DFT results

crystal	case	functional	remark	result
gaseous LaBr2(NH2)⁻	doublet, anion of: amidodibromolanthanum	ωB97X-D3(BJ)	-	Hirshfeld charge on the La atom 0.19 e; Hirshfeld charge on each Br atom -0.42 e; Hirshfeld charge on the amido ligand -0.35 e; Hirshfeld spin population on the La atom 0.95; Hirshfeld spin population on each Br atom 0.02; Hirshfeld spin population on the amido ligand 0.02
the gas-phase dissociative ionization e⁻ + SiH(OEt)3 → SiH(OEt)2 + OEt⁺ (rearranged) + 2 e⁻	-	PBE0-D3(BJ)//ωB97X-D3(BJ)	not checked against measurements	thermochemical threshold energy at 0 K 11.29 eV